DFT results

Formula, Symmetry, Case, Functional, Remark, Formation energy from the elements [eV atom⁻¹]
NaBrF₆, R-3m, -, DFT-LDA, -, -1.59
ZrCoNi2Al4, P4/mmm, -, MS-B86bl, -, -0.49
Be₃Cd₅S₇Te, Cm, -, MACE-MPA-0 (machine-learned potential), -, -0.66
PbFeGe, P4₂/mcm, -, MS-PBEl, doubtful: it includes the strain energy of another functional's geometry, 0.22
NbW₃, Cmcm, -, PET-OMat-S (machine-learned potential), -, -0.04
Na4Li4HfTiO8, P-1, -, LAK, doubtful: it includes the strain energy of another functional's geometry, -2.56
Al₃PBi₂, P4/mmm, -, DFT (PBEsol), -, 0.14
NiFe₃Zr₂, R-3m, -, hybrid DFT (HSE06), not the ground state; doubtful, -0.15
PbSnLa₄Ge₄, P4/m, -, DFT (r2SCAN), -, -0.87
AgRuCa₂O₆, R3, -, DFT (r2SCAN), doubtful: it includes the strain energy of another functional's geometry, -1.77
Ag2CdGeS2Se2, Fmm2, -, MACE-MPA-0+D3(BJ) (machine-learned potential), -, -0.32
SnIr3O8, Immm, -, DFT-LDA, doubtful: it includes the strain energy of another functional's geometry, -1.36
Sn₃AgAu₄Eu₂, P-4m2, -, hybrid DFT (HSE06), -, -0.53
Pd₉Fe₂Mg, I4/mmm, "ordering with I4/mmm symmetry, 56% of pairs unlike", DFT (PBEsol), -, -0.21
CrNbW₆Ta₂, Amm2, -, r²SCAN+rVV10, -, 0.00
Pb₃ZnSe₂Te₂, R3m, -, PET-MAD-S 1.6 (machine-learned potential), -, -0.51